First-principles data

With r2SCAN+rVV10, we obtain for AlYSe3 [Pm] an electron effective mass of 0.56 electron masses.
Calculations on Na2SnGeO5 [P4/nmm] with r2SCAN yield an electron effective mass of 0.34 electron masses.
With r2SCAN+rVV10, we obtain for NO2SbF6 [Cmmm] an electron effective mass of 9.30 electron masses.
With r2SCAN+rVV10, we obtain for Cs4InBr5 [I4] an electron effective mass of 0.72 electron masses.